First-principles data

crystal & space group & case & method & remark & result \\
\hline
Al6 Co1 La1 & #123 & - & r2SCAN meta-GGA & - & lattice parameter along the a axis 4.208 Å; length of lattice vector c 8.363 Å \\
Ag2 Al5 Sr1 & #71 & Cd at the Ag position, 1-in-8 replacement & r2SCAN meta-GGA & - & density of states N(E) averaged over approximately EF ± 0.4 eV 0.280 states/eV per atom \\
Cr1 Hf1 N4 Zr2 & #119 & - & DFT (PBEsol) & - & density of states N(E) averaged over approximately EF ± 0.4 eV 0.393 states/eV per atom; spin polarization around the Fermi energy 26.46 %; largest single-site spin moment (m_max) 2.519 μB \\
Cs2ZrCl4Br2 & C2/m & (110) surface, 12.7 Å film & WC & doubtful: it includes the strain energy of another functional's geometry & surface formation energy 0.08 J/m2 \\